DFT (LDA) predicts that Ni6SbTe2 in I4mm has a DOS near EF (about ±0.2 eV) of 0.706 states/eV per atom.
DFT (PBE) predicts that TaNbAsP in Imm2 (uniaxial [100] strain of +2%) (remark: doubtful) has a DOS near EF (about ±0.2 eV) of 0.149 states/eV per atom.
DFT (LDA) predicts that PbBi2SnO6 in R3 (-1% (10-10) biaxial strain) has a hole eff. mass (directional harmonic avg.) of 1.308 m0, a strain energy of 0.592 meV/atom and an average in-plane stress (tensile positive) of -0.478 GPa.
DFT (PBE) predicts that KLaBiTaO6 in P4mm has a computed Eg^dir of 1.703 eV.
DFT (PBE) gives NaMgBO3 in C2/c (uniaxial ε_[100] = +1%, ε⊥ = 0) a me* of 0.46 m0.
MACE-MPA-0 (machine-learned potential) predicts that Pt6PbSb in P4/mmm has an enthalpy of formation of -0.13 eV per atom.
MACE-MPA-0 (machine-learned potential) gives RbLuAsI in R3m a V/N of 34.5 A^3/atom.
PET-MAD-S 1.6 (machine-learned potential) predicts that RuNiGe2 in P2_1 has a V/N of 13.4 A^3/atom.
GLLB-SC predicts that SnSi3O8 in C2/m has a me* of 0.43 m0.
GLLB-SC gives WMoSe3Te in P3m1 (uniaxial [11-20] strain of -1.5%) (remark: doubtful) a hole eff. mass (directional harmonic avg.) of 1.310 m0.
SCAN gives Ti3Ta3Al2C4 in P-3m1 a DOS near EF (about ±0.4 eV) of 0.274 states/eV per atom.
DFT (PBE) predicts that HfTaSi2 in Cmmm has an enthalpy of formation of -0.33 eV per atom.
PW91 gives FePt2 in I4/mmm a computed band-gap energy of 0.00 eV.
CHGNet 0.3.0+D3(BJ) (machine-learned potential) gives phenacite-type germanium nitride (-4.5% (0001) biaxial strain) a V/N of 11.9 A^3/atom.
DFT (PBEsol) gives 14H-silicon carbide in P3m1 (-3% (10-10) biaxial strain) a me* of 0.43 m0. Experimentally, unstrained SiC (α, P63mc) has an electron mass of 0.6 m_e (averaged effective mass).
PBE+D3(BJ) gives Ca3HgCu2O6 in P2/m a DOS near EF (about ±0.4 eV) of 0.144 states/eV per atom.